Simulation summary

At the DFT-PBEsol level, the Fe-Pd compound FePd in P6_3/mmc (applied [1-100]–[0001] shear of +5.4%) shows an average nearest-neighbour interatomic distance of 2.586 Å, a shortest Pd–neighbor distance in the first coordination shell of 2.580 Å and a longest center-to-vertex distance in the Pd coordination polyhedron of 2.717 Å.

At the DFT-PBE level, wurtzite ZnO in P6_3mc (under uniaxial strain of +2.4% in the [0001] direction, other dimensions fixed) shows an average nearest-neighbour interatomic distance of 2.018 Å, a shortest O–neighbor distance in the first coordination shell of 2.018 Å and a longest center-to-vertex distance in the O coordination polyhedron of 2.031 Å.

At the DFT-PBEsol level, silver carbide (AgC6) in P6/mmm (lattice fixed to that of CuC6) shows an average nearest-neighbour interatomic distance of 1.548 Å.

At the DFT-PBE level, low quartz (SiO2) (-1.5% equibiaxial strain in (0001), other strain components zero) shows an average nearest-neighbour interatomic distance of 1.625 Å, a shortest O–neighbor distance in the first coordination shell of 1.625 Å and a longest center-to-vertex distance in the O coordination polyhedron of 1.629 Å.

According to DFT-PBEsol, a nanosheet of niobium sulfide (NbS2) (+2% in-plane biaxial strain) has an average nearest-neighbour interatomic distance of 2.477 Å, a distance between the outermost atomic planes of 3.071 Å, a shortest Nb–neighbor distance in the first coordination shell of 2.477 Å and a longest center-to-vertex distance in the Nb coordination polyhedron of 2.477 Å.

According to DFT-PBEsol, Cd2PCl in R3m (on the lattice of Cd2AsCl) has an average nearest-neighbour interatomic distance of 2.555 Å and an average P-site bond length (4 nearest neighbors) of 2.526 Å.

At the PBE+D3(BJ) level, VSnS2Se2 in P3m1 (+1.6% biaxial strain in the (0001) plane, other dimensions held) shows an average nearest-neighbour interatomic distance of 2.536 Å, a shortest Se–neighbor distance in the first coordination shell of 2.576 Å and a longest center-to-vertex distance in the Se coordination polyhedron of 2.666 Å.

At the DFT-PBEsol level, In2Ga3As5 in R3m (on the lattice of In2Ga3P5) shows an average nearest-neighbour interatomic distance of 2.407 Å and an average As-site bond length (4 nearest neighbors) of 2.436 Å.

According to DFT (r2SCAN), Ca6MgTl in R-3m (+3% biaxial strain in the (0001) plane, other dimensions held) has an average nearest-neighbour interatomic distance of 3.511 Å, a shortest Tl–neighbor distance in the first coordination shell of 3.391 Å and a longest center-to-vertex distance in the Tl coordination polyhedron of 3.626 Å.

At the r2SCAN+D3(BJ) level, hexagonal H2CdO2 (+1% equibiaxial strain in (0001), other strain components zero) shows an average nearest-neighbour interatomic distance of 1.239 Å, a shortest H–neighbor distance in the first coordination shell of 0.968 Å and a longest center-to-vertex distance in the H coordination polyhedron of 0.968 Å.

At the DFT-PBEsol level, Cs2GeI6 in Fm-3m (lattice fixed to that of Cs2SnI6) shows an average nearest-neighbour interatomic distance of 3.056 Å and an average Ge-site bond length (6 nearest neighbors) of 2.762 Å.

At the DFT-PBE level, the Ni-Au-Sn compound Ni2AuSn in P4/mmm (+3.6% equibiaxial strain in (001), other strain components zero) shows an average nearest-neighbour interatomic distance of 2.766 Å, a shortest Au–neighbor distance in the first coordination shell of 2.766 Å and a longest center-to-vertex distance in the Au coordination polyhedron of 3.029 Å.